Crystal  Space group  Case  Method  Result
Ga2SSe2  I4_1md  temperature: 300 K  r2SCAN+rVV10  cubic anharmonicity of the forces at classical thermal amplitudes as a percentage of the harmonic term 18; four-phonon percentage of the total scattering rate of heat-carrying phonons 29; percentage of κ_lat carried by phonon coherences 5
Ba4Zr3TiO12  P4/mmm  electrons  r2SCAN+SOC  Seebeck coefficient α for a doping density of 1e+18/cm³ at 600 K -537 μV K⁻¹; Seebeck coefficient α for a doping density of 1e+19/cm³ at 600 K -339 μV K⁻¹; Seebeck coefficient α for a doping density of 1e+20/cm³ at 600 K -144 μV K⁻¹
AsEuNaS4  Ama2  -  PBEsol+U  stiffness matrix element C11 48.6 GPa; stiffness matrix element C12 16.2 GPa; stiffness matrix element C13 28.4 GPa; stiffness matrix element C22 52.1 GPa; stiffness matrix element C23 18.9 GPa; stiffness matrix element C33 62.0 GPa
Ag2Al2TeS3  C2  holes  HSE06+SOC  Seebeck coefficient α for a doping density of 1e+18/cm³ at 900 K 809 μV K⁻¹; Seebeck coefficient α for a doping density of 1e+19/cm³ at 900 K 611 μV K⁻¹; Seebeck coefficient α for a doping density of 1e+20/cm³ at 900 K 412 μV K⁻¹; Seebeck coefficient α for a doping density of 1e+21/cm³ at 900 K 213 μV K⁻¹